Simulation summary

Compound  Space group  Case  Method  Remark  Result  observed
Ti3Mo13  Amm2  neutral missing Mo atom (v_Mo) (site 4 of 7), 32-atom cell, Ti-rich  r²SCAN  -  formation energy 3.74 eV  -
Pd4Ni  I4/mmm  (101) face, 8.1 Å film  MS1  -  magnetization M 0.55 Bohr magnetons per atom  -
Ti3IrCo2  P4/mmm  (110) face, 8.3 Å film  r²SCAN  doubtful  electronic density of states near the Fermi level (within about 0.2 eV) 0.561 states/eV per atom; spin polarization near EF 22.51 %; max. atomic spin moment ms 1.353 Bohr magnetons  -
BaSrLa2CoTe2O12  R3  -  OFR2  -  max. atomic spin moment ms 2.605 Bohr magnetons  -
BeCd2O3  Cmc21  (110) face, 5.0 Å film  r²SCAN  -  ionization potential (IP) 5.56 eV  -
BaMoWO6  P312  -  r²SCAN  -  magnetization M 0.22 Bohr magnetons per atom  -
Au6CuIn2  P42/mnm  (001) surface, 8.0 Å film  HSE06  doubtful: it includes the strain energy of another functional's geometry  surface energy σ 1.01 J/m²  -
GdAg2  I4/mmm  (110) face, 13.0 Å film  HSE06  -  magnetization M 2.50 Bohr magnetons per atom  -
SiSn  Imm2  neutral missing Sn atom (v_Sn) (site 3 of 5), 30-atom cell, Sn-rich  PBEsol  doubtful: a label or description may not fit the structure that was computed  formation energy 1.94 eV  -
Ru2Ni5Ge2Si2  P3m1  neutral missing Ni atom (v_Ni) (next to 3 Ge, 5 Ni, 3 Ru and 3 Si), 33-atom cell  r²SCAN  -  average outward movement of the atoms coordinating the defect site -0.035 Å; maximum host-atom displacement 0.233 Å  -
Ni  Fm-3m  (111) surface, 6.0 Å film  PBEsol  -  WF 5.18 eV  work function 5.22 eV (fcc, single crystal, (111) face, thermionic emission)
hcp Ba  P63/mmc  (10-10) surface, 3.8 Å film  optB88-vdW  -  electronic density of states near the Fermi level (within about 0.2 eV) 2.123 states/eV per atom  -
scheelite-type CaMoO4  I41/a  (001) surface, 8.5 Å film  PBEsol  -  surface energy σ 0.47 J/m²  -
TaTiMo2Al12  Fmmm  Si atom occupying an Al lattice site (Si_Al) (next to 8 Al and 4 Mo), 1 in 24  r²SCAN  -  substitutional energy 0.77 eV  -
Cu2SnP2  P-3m1  (10-11) face, 5.9 Å film  HISS  -  theoretical Eg 0.00 eV  -
Li2FeBr4  Cmmm  Bi atom occupying a Fe lattice site (Bi_Fe), 1 in 4  r2SCAN0  doubtful  theoretical maximum gap around the Fermi energy 1.700 eV  -
MgPb3S2Se2  R-3m  (10-10) surface, 3.6 Å film  PBEsol  -  surface energy σ 0.48 J/m²  -
Ba2PN3  P-1  Sr substituting for Ba (11-fold site), 1 in 12  r2SCAN+rVV10  -  theoretical maximum gap around the Fermi energy 2.152 eV; theoretical HOMO-LUMO energy gap ΔEHL 2.152 eV  -
Y4N2STe2  C2/m  neutral H interstitial (H_i), 27-atom cell  r2SCAN+D3(BJ)-ATM  doubtful  net μ_spin per cell 0.169 Bohr magnetons; max. atomic spin moment ms 0.010 Bohr magnetons  -
Ni3CuAl4  Pmmm  Ga atom occupying an Al lattice site (Ga_Al) (next to 8 Ni), 1 in 16  PBEsol  -  substitutional energy 0.51 eV  -
Mg3Zn5S3O2SeTe2  Pmm2  -  MS0  doubtful: it includes the strain energy of another functional's geometry  enthalpy of mixing ΔH_mix from the Pmm2 end members Zn8S3O2SeTe2 and Mg8S3O2SeTe2 -22.99 meV/atom  -
NbVNi  Amm2  Zr atom occupying a vanadium lattice site (Zr_V) (site 1 of 3), 1 in 12  PET-OMAD-S (machine-learned potential)  -  substitutional energy 1.31 eV  -
Cr4Ga  I4/m  (110) face, 9.0 Å film  HSE06  doubtful: it includes the strain energy of another functional's geometry  surface energy σ 3.56 J/m²  -
Ga2NP  Pmc21  -  HSE06  -  volume per atom 15.4 A^3/atom  -
MgCu2SnTe4  I-42m  Pb atom occupying a Sn lattice site (Pb_Sn), 1 in 4  r²SCAN  -  substitutional energy 0.33 eV  -
RhNiCu2  C2/m  -  PBEsol  -  speed of sound (shear waves, polycrystal) 2.816 km s⁻¹; Debye temperature from elastic wave velocities 413.9 K  -
IrSn  P-3m1  Co atom occupying an Ir lattice site (Co_Ir), 1 in 18  r²SCAN  -  electronic density of states near the Fermi level (within about 0.4 eV) 0.430 states/eV per atom  -
SrTiO3  R-3  (11-20) surface, 8.0 Å film  HSE06  -  electron affinity (EA) 1.52 eV  SrTiO3 (Pm-3m): electron affinity 3.9 eV
HfNb4N5  I4/m  (100) surface, 14.1 Å film  r2SCAN+SOC  -  surface energy σ 1.90 J/m²  -
Pt3Ag5  P4/mmm  neutral missing Ag atom (v_Ag) (site 1 of 3), 32-atom cell  PBEsol  doubtful  electronic density of states near the Fermi level (within about 0.4 eV) 0.741 states/eV per atom  -
RuOs2Pd4  C2/m  -  PET-MAD-S 1.6 (machine-learned potential)  -  bulk modulus B0 219 GPa  -
Y2CuAl3  P3m1  (11-20) face, 8.9 Å film  r²SCAN  -  electronic density of states near the Fermi level (within about 0.2 eV) 0.660 states/eV per atom  -